Calculated properties

| compound | symmetry | theory | remark | result |
|---|---|---|---|---|
| TiGeO4 | #65 | GGA-PBEsol | - | volume per atom 10 A^3/atom |
| Sc3MgIn2 | #123 | PET-OMat-S (machine-learned potential) | without LO-TO splitting | maximum zone-center phonon frequency (no LO-TO splitting) 252 1/cm |
| KAsS2 | #164 | LDA | - | E_form -0.7 eV per atom |
| IrSbP | P21/c | HSE | - | theoretical minimum vertical band gap 1.479 eV |
| HfSn2S3Se3 | R3 | r2SCAN+D3(BJ) | - | E_form -0.9 eV per atom |
| ZrGaInAl | #47 | LDA | - | volume per atom 18 A^3/atom |
| zircon-type ScVO4 | I41/amd | PET-OMAD-S (machine-learned potential) | - | arithmetic mean of the Voigt and Reuss shear moduli 43.63 GPa; VRH Young's modulus 119.5 GPa; relative energy E_rel (reference: I41/a structure) -24.33 meV/atom; Hill-averaged Poisson ratio 0.369; isotropic aggregate V_P 7.433 km/s; S-wave velocity of the polycrystalline material 3.383 km/s |
| ScHfSbO6 | #149 | GGA-PBEsol | - | static dielectric constant κ 21 |